Crystal	Symmetry	Method	Electron effective mass [m_e]
KAlGe	P-6m2	TASK	0.53